According to RPBE//rev-vdW-DF2, the reaction NiCp(NO)* → Ni(NO)* + (Cp)* on Si-terminated NiSi2(111) precovered with 5.2 I per nm² (in-plane cell area 1.15 nm²) has an energy of the activated complex relative to the reactant in the gas phase of 2.06 eV.
According to r²SCAN+rVV10, one H2 molecule in glassy Na2Si2O5 (at one cell's bottleneck, in a ring of 2 Na, 5 Si and 7 O atoms, centred 1.1 Å from the nearest atom of the undisturbed glass, closest contact H to O 2.15 Å) (remark: a learned potential made the glass; bonds of the glass change; one of the path's saddles is unconfirmed, so the barrier may be too low) has a distance covered in the barrier-crossing hop of 2.9 angstrom, a maximum displacement of any glass atom between the initial and final states of the hop of 0.2 angstrom, a hopping barrier for that one jump from its shallower minimum, using coarser settings of 0.13 eV and a diffusion barrier of that individual hop from its more stable site, with coarser settings of 0.27 eV.
At the r²SCAN on r²SCAN+rVV10 geometries level, an isolated AlN(100) slab of 8 cation planes built from the B1 (Fm-3m) phase (2×2 slab, coverage of 2 H2O per 32 Å² on each face) (remark: not checked against measurements; it may have no barrier to the lower form; only metastable) shows a formation energy from bulk wurtzite (P63mc) and free H2O molecules at 0 K of 238.3 meV per cation.
At the LAK on r²SCAN geometries level, Te-doped GaSb (F-43m, 5.5×10²⁰ cm⁻³, 3.12% of Sb sites substituted) (periodic doping, neutral charge state, lattice vectors held at pristine r2SCAN+rVV10 values, SOC off) (remark: the same calculation in HSE06 missed its lab check; the sampled k-points may miss some valleys) shows a blue shift of the absorption edge of the undoped host at the same electron concentration in jellium of 0.494 eV, an electron effective mass from the plasma frequency (undoped host in jellium, same n) of 0.178 mₑ and an unscreened plasma energy ħω_p of the undoped host at the same electron density in jellium of 2.06 eV.
At the HSE06 on r²SCAN+rVV10 geometries level, rock salt AlN with Si on 2.08% of the cation sites and C on 2.08% of the anion sites (stress-free, one quasi-random Al47SiCN47 cell) (remark: this method missed its lab check) shows a calculated energy gap (counting any defect levels) of 5.25 eV.
According to ωB97M-V/SMD//B3LYP-D4, the rupture of the Si–N linkage of Si(NHSiH3)(OH)2-NHSiH3, a molecular model of silicon nitride, by HF together with HCl in aqueous medium (3 extra explicit H2O, [preassociated etchant] = 1 M, associative mechanism) (remark: this method missed its lab check; ωB97M-V's Si-N barriers are far below those from measured etch rates) has a gas-phase electronic energy component of the Gibbs free energy of activation at 25 °C of 45.3 kJ mol⁻¹, a continuum solvation term of the activation Gibbs energy ΔG‡ at 25 °C of -23.0 kJ mol⁻¹, a zero-point energy contribution to the Gibbs free energy of activation at 25 °C of -2.6 kJ mol⁻¹, a thermal enthalpy contribution to the Gibbs free energy of activation at 25 °C of -2.0 kJ mol⁻¹ and an entropy correction (-TΔS) to the Gibbs activation energy at 25 °C of 5.2 kJ mol⁻¹.
According to PBEsol at r²SCAN's lattice, Te_{Sb}-Si_{Sb} in zinc-blende gallium(III) antimonide (charge 0, Cs symmetry, local vibrational mode: the 2nd highest of 3) has a harmonic vibrational frequency (64-site supercell, single k-point) of 356 cm-1.
At the binary-encounter-Bethe (BEB) theory on G0W0 levels//ωB97X-D3(BJ) level, gaseous CrI2 (name: chromium diiodide) (remark: not checked against measurements) shows an electron-impact total ionization cross section (TICS) at 70 eV of 14.5 Å², an electron-impact total ionization cross section (TICS) at 100 eV of 13.5 Å², an electron-impact total ionization cross section (TICS) at 200 eV of 10.2 Å², an electron-impact total ionization cross section (TICS) at 500 eV of 5.87 Å² and an electron-impact total ionization cross section (TICS) at 1000 eV of 3.53 Å².